DFT results

optPBE-vdW predicts that trigonal Cd2MnI6 (P-31m, No. 162) has a mean atomic volume of 37 Å³/atom.
r2SCAN meta-GGA gives monoclinic Cu3Sc2AlO6 (C2/m, No. 12) a crystallographic density D_x of 4.729 g/cm³, a mean NN distance of 1.892 Å, a lattice parameter along the a axis of 5.371 Å, a unit cell dimension b of 9.310 Å, a cell length c of 5.949 Å and an angle between the a and c axes of the conventional cell of 107.7 °.
DD-RSH-CAM+SOC gives SbNTe (P21/c) (+2% biaxial strain in the (001) plane) a theoretical band gap of 1.2 eV.
BEEF-vdW gives cubic AuBiIn (F-43m, No. 216) a formation energy of 0.0 eV atom⁻¹.
r2SCAN0 gives MgAg2SnS4 (P-42m) a theoretical band gap of 2.6 eV.
r2SCAN meta-GGA gives monoclinic La2Pb2S3OCl2 (Pm, No. 6) (remark: doubtful: the cell and its end members may not have kept one structure) a ΔE_mix vs. P21/m LaPbO2Cl and P21/m LaPbS2Cl of 17.77 meV/atom.
vdW-DF3-opt2 predicts that Sr2CaPd3Si6 (C2/m) (remark: doubtful: it relaxed to a cell whose proportions differ from the given one's by over 8%) has an electronic density of states near the Fermi level (within about 0.4 eV) of 0.298 states/eV per atom.
DFT (PBEsol) predicts that orthorhombic B3AlP3As (Amm2, No. 38) (remark: without LO-TO splitting) has a highest-frequency Γ mode without LO–TO splitting of 692 cm-1.